Calculated properties

silicon (Si) (Fd-3m) (fully relaxed (111)[-1-12] shear deformation) was studied in r²SCAN, where its normal strain εn across the shear plane at γ = 21% equals 1.1 %.